DFT results

We ran PBEsol on Sc4InAl in P-6m2 and found that its c33 is 140.8 GPa, its c44 is 47.13 GPa, its Hill-averaged Poisson ratio is 0.246, its polycrystalline longitudinal elastic wave velocity vl is 5.682 km s⁻¹, its vt (polycrystal) is 3.296 km s⁻¹ and its θD from the mean sound velocity is 391.6 K.
We ran PBEsol on Sr2Ag2PBi in P3m1 and found that its c33 is 50.89 GPa, its c44 is 26.84 GPa, its Hill-averaged Poisson ratio is 0.255, its polycrystalline longitudinal elastic wave velocity vl is 3.500 km s⁻¹, its vt (polycrystal) is 2.008 km s⁻¹ and its θD from the mean sound velocity is 224.7 K.
When BaKSb in P63/mmc is calculated with PBEsol, the c33 is 48.21 GPa, the c44 is 16.39 GPa, the Hill-averaged Poisson ratio is 0.257, the polycrystalline longitudinal elastic wave velocity vl is 3.167 km s⁻¹, the vt (polycrystal) is 1.810 km s⁻¹ and the θD from the mean sound velocity is 179.1 K.
We ran PBEsol on AgAuZr6 in I4/mmm and found that its c33 is 145.5 GPa, its c44 is 71.46 GPa, its Hill-averaged Poisson ratio is 0.328, its polycrystalline longitudinal elastic wave velocity vl is 4.541 km s⁻¹, its vt (polycrystal) is 2.300 km s⁻¹ and its θD from the mean sound velocity is 279.1 K.
We ran HSE12s on In2ZnTi in P4/mmm and found that its c33 is 166.4 GPa, its c44 is 47.53 GPa and its Hill-averaged Poisson ratio is 0.263.
When ZnCaSr4 in P4/mmm is calculated with PBEsol, the c33 is 21.62 GPa, the c44 is 13.12 GPa, the Hill-averaged Poisson ratio is 0.256, the polycrystalline longitudinal elastic wave velocity vl is 3.102 km s⁻¹, the vt (polycrystal) is 1.776 km s⁻¹ and the θD from the mean sound velocity is 169.5 K.
When Ag4Cu4Rh in I4/mmm is calculated with PBEsol, the c33 is 196.2 GPa, the c44 is 65.77 GPa, the maximum zone-centre vibrational frequency of the computational cell is 217.6 1/cm, the excess enthalpy over a mechanical mixture of I4/mmm RhCu8 and I4/mmm RhAg8 is 96.79 meV atom⁻¹, the Hill-averaged Poisson ratio is 0.364 and the polycrystalline longitudinal elastic wave velocity vl is 4.522 km s⁻¹.
When Cr3W2V in P4/mmm is calculated with PBEsol, the c33 is 510.3 GPa, the c44 is 87.53 GPa, the Hill-averaged Poisson ratio is 0.314, the polycrystalline longitudinal elastic wave velocity vl is 5.973 km s⁻¹, the vt (polycrystal) is 3.110 km s⁻¹ and the θD from the mean sound velocity is 440.9 K.
We ran r²SCAN on Zn2Rh3Sr in P6/mmm and found that its c33 is 234.5 GPa, its c44 is 60.33 GPa, its Hill-averaged Poisson ratio is 0.317, its polycrystalline longitudinal elastic wave velocity vl is 4.857 km s⁻¹, its vt (polycrystal) is 2.514 km s⁻¹ and its θD from the mean sound velocity is 323.4 K.
When Ga3Zn3Hf in R-3m is calculated with HSE06, the c33 is 151.3 GPa, the c44 is 37.13 GPa, the Hill-averaged Poisson ratio is 0.246, the polycrystalline longitudinal elastic wave velocity vl is 4.409 km s⁻¹, the vt (polycrystal) is 2.558 km s⁻¹ and the θD from the mean sound velocity is 321.1 K.
When Zn2PdMg4 in R-3m is calculated with PBEsol, the c33 is 103.1 GPa, the c44 is 22.55 GPa, the Hill-averaged Poisson ratio is 0.327, the polycrystalline longitudinal elastic wave velocity vl is 4.441 km s⁻¹, the vt (polycrystal) is 2.252 km s⁻¹ and the θD from the mean sound velocity is 285.5 K.
We ran PBEsol on Cs5CuBi2 in R-3m and found that its c33 is 32.90 GPa, its c44 is 2.27 GPa, its Hill-averaged Poisson ratio is 0.352, its polycrystalline longitudinal elastic wave velocity vl is 1.882 km s⁻¹, its vt (polycrystal) is 0.900 km s⁻¹ and its θD from the mean sound velocity is 85.02 K.
When Y2Mg6Ca in P6/mmm is calculated with PBEsol, the c33 is 54.19 GPa, the c44 is 12.51 GPa, the Hill-averaged Poisson ratio is 0.257, the polycrystalline longitudinal elastic wave velocity vl is 4.956 km s⁻¹, the vt (polycrystal) is 2.834 km s⁻¹ and the θD from the mean sound velocity is 315.6 K.
When Ti3WAl2C2 in P3m1 is calculated with PBEsol, the c33 is 306.4 GPa, the c44 is 134.1 GPa, the Hill-averaged Poisson ratio is 0.193, the polycrystalline longitudinal elastic wave velocity vl is 7.325 km s⁻¹, the vt (polycrystal) is 4.518 km s⁻¹ and the θD from the mean sound velocity is 625.5 K.
When Al4Mo2Sc in I4/mmm is calculated with HISS, the c33 is 376.9 GPa, the c44 is 83.82 GPa, the Hill-averaged Poisson ratio is 0.225, the polycrystalline longitudinal elastic wave velocity vl is 7.645 km s⁻¹, the vt (polycrystal) is 4.557 km s⁻¹ and the θD from the mean sound velocity is 593.0 K.
We ran PBEsol on CsRbHCl in R3m and found that its c33 is 20.73 GPa, its c44 is 10.13 GPa, its Hill-averaged Poisson ratio is 0.258, its polycrystalline longitudinal elastic wave velocity vl is 2.625 km s⁻¹, its vt (polycrystal) is 1.500 km s⁻¹ and its θD from the mean sound velocity is 154.1 K.
We ran PBEsol on Y4AsTe3 in I4/mmm and found that its c33 is 155.3 GPa, its c44 is 16.92 GPa, its Hill-averaged Poisson ratio is 0.295, its polycrystalline longitudinal elastic wave velocity vl is 4.292 km s⁻¹, its vt (polycrystal) is 2.314 km s⁻¹ and its θD from the mean sound velocity is 256.0 K.
When Al2Ir in P-62m is calculated with PBEsol, the c33 is 277.1 GPa, the c44 is 68.71 GPa, the Hill-averaged Poisson ratio is 0.308, the polycrystalline longitudinal elastic wave velocity vl is 5.542 km s⁻¹, the vt (polycrystal) is 2.916 km s⁻¹ and the θD from the mean sound velocity is 399.1 K.
When CuRuCaSi2 in I-4m2 is calculated with PBEsol, the c33 is 190.8 GPa, the c44 is 75.75 GPa, the Hill-averaged Poisson ratio is 0.279, the polycrystalline longitudinal elastic wave velocity vl is 6.096 km s⁻¹, the vt (polycrystal) is 3.375 km s⁻¹ and the θD from the mean sound velocity is 444.2 K.
When Pt3AgGa2 in P4/mmm is calculated with PBEsol, the c33 is 235.7 GPa, the c44 is 35.02 GPa, the Hill-averaged Poisson ratio is 0.394, the polycrystalline longitudinal elastic wave velocity vl is 4.018 km s⁻¹, the vt (polycrystal) is 1.678 km s⁻¹ and the θD from the mean sound velocity is 229.4 K.
When CoAl3 in P42/mnm is calculated with PBEsol, the c33 is 157.0 GPa, the c44 is 97.62 GPa, the Hill-averaged Poisson ratio is 0.226, the polycrystalline longitudinal elastic wave velocity vl is 7.593 km s⁻¹, the vt (polycrystal) is 4.516 km s⁻¹ and the θD from the mean sound velocity is 604.4 K.
We ran PBEsol on Zn2Au4LaMg in R-3m and found that its c33 is 117.0 GPa, its c44 is 29.13 GPa, its Hill-averaged Poisson ratio is 0.362, its polycrystalline longitudinal elastic wave velocity vl is 3.361 km s⁻¹, its vt (polycrystal) is 1.563 km s⁻¹ and its θD from the mean sound velocity is 196.4 K.
When SrLa2ZrO6 in R3 is calculated with r²SCAN, the c33 is 120.3 GPa, the c44 is 46.95 GPa, the Hill-averaged Poisson ratio is 0.310, the polycrystalline longitudinal elastic wave velocity vl is 5.547 km s⁻¹, the vt (polycrystal) is 2.910 km s⁻¹ and the θD from the mean sound velocity is 384.2 K.
We ran PBEsol on FeV3Nb2 in P63/mmc and found that its c33 is 296.9 GPa, its c44 is 72.76 GPa, its Hill-averaged Poisson ratio is 0.349, its polycrystalline longitudinal elastic wave velocity vl is 6.372 km s⁻¹, its vt (polycrystal) is 3.065 km s⁻¹ and its θD from the mean sound velocity is 424.1 K.
We ran rVV10 on PtNb3S8 in P-3m1 and found that its c33 is 46.98 GPa, its c44 is 13.43 GPa, its maximum zone-centre vibrational frequency of the computational cell is 339.8 1/cm and its Hill-averaged Poisson ratio is 0.285.
When WRu4Al3 in I4/mmm is calculated with PBEsol, the c33 is 424.8 GPa, the c44 is 124.4 GPa, the Hill-averaged Poisson ratio is 0.279, the polycrystalline longitudinal elastic wave velocity vl is 6.444 km s⁻¹, the vt (polycrystal) is 3.570 km s⁻¹ and the θD from the mean sound velocity is 496.7 K.
We ran PBEsol on Cd2AgBSe4 in I-4 and found that its c33 is 81.47 GPa, its c44 is 25.28 GPa, its maximum zone-centre vibrational frequency of the computational cell is 547.7 1/cm, its Hill-averaged Poisson ratio is 0.358, its polycrystalline longitudinal elastic wave velocity vl is 3.948 km s⁻¹ and its vt (polycrystal) is 1.855 km s⁻¹.
We ran PBEsol on SrCaAu2Sn2 in P-3m1 and found that its c33 is 69.96 GPa, its c44 is 26.97 GPa, its Hill-averaged Poisson ratio is 0.249, its polycrystalline longitudinal elastic wave velocity vl is 3.487 km s⁻¹, its vt (polycrystal) is 2.016 km s⁻¹ and its θD from the mean sound velocity is 228.8 K.
When V5B2C in I4/mcm is calculated with PBEsol, the c33 is 476.1 GPa, the c44 is 209.9 GPa and the Hill-averaged Poisson ratio is 0.202.
When PtZrS3Te in P3m1 is calculated with rev-vdW-DF2, the c33 is 35.48 GPa, the c44 is 13.81 GPa and the Hill-averaged Poisson ratio is 0.237.
When AlAg3La in I4mm is calculated with PBEsol, the c33 is 104.9 GPa, the c44 is 27.98 GPa and the Hill-averaged Poisson ratio is 0.425.
When BiInNi3 in P-6m2 is calculated with PBEsol, the c33 is 247.4 GPa, the c44 is 44.20 GPa, the Hill-averaged Poisson ratio is 0.346, the polycrystalline longitudinal elastic wave velocity vl is 4.243 km s⁻¹, the vt (polycrystal) is 2.060 km s⁻¹ and the θD from the mean sound velocity is 273.5 K.